Simulation summary

r2SCAN+rVV10//rev-vdW-DF2 gives HCO on Cp-precovered Ir(211) (1.6 Cp/nm²) (slab cell with a surface area of 1.82 nm²) (remark: the same calculation in rev-vdW-DF2 missed its lab check on clean surfaces) a formation energy taking CH₄(g), H₂O(g) and H₂(g) as reference states of 0.75 eV.